formula  symmetry  system  experiment  theory  remark  result
orthorhombic Bi1 Fe2 O8 Sb1  Immm, orthorhombic  -  -  DFT (PBEsol)  -  largest atomic spin magnetic moment 1.799 μB
B2 CoFe  Pm-3m, cubic  biaxial ε_∥ = -2.4%, (110) plane  unstrained CoFe (ordered CsCl type, Pm-3m): ordered moment = 3.05 μB (for Fe, approximate)  r2SCAN+rVV10  -  density of electronic states g(E) within roughly 0.2 eV on either side of the Fermi level 0.384 states/eV per atom; average Fermi velocity 6.127 10⁵ m/s; spin polarization near the Fermi level -33.34 %; largest atomic spin magnetic moment 3.050 μB; ΔE vs. the undeformed cell 19.32 meV per atom; ⟨σ_∥⟩ (tension positive) -12.12 GPa
trigonal Ca2 H1 P1  P-3m1, trigonal  -  -  DFT (PBEsol)  doubtful: the cell is unstable against strain in DFT  single-crystal elastic constant C11 74.66 GPa; single-crystal elastic constant C12 20.41 GPa; single-crystal elastic constant C13 0.78 GPa; single-crystal elastic constant C33 62.92 GPa; single-crystal elastic constant C44 -4.60 GPa
tetragonal Ag2 Cu3 Zn1  P4/mmm, tetragonal  -  -  DFT (r2SCAN)  -  unit cell dimension a 2.788 angstrom; c-axis lattice parameter 10.61 angstrom; volumetric mass density 9.494 g/cc; average nearest-neighbor distance ⟨d_NN⟩ 2.617 angstrom